DFT results

The (110) surface of VCo2Sn (Fm-3m) (4.2 Å film) was studied in DFT (PBEsol), where its E_vac − E_F equals 4.69 eV.